Calculated properties

a (0 1 0)-oriented orthorhombic SnPd5 surface in No. 65 (t_film = 11.4 Å) was studied in hybrid DFT (HSE06), where its work function Φ equals 4.83 eV.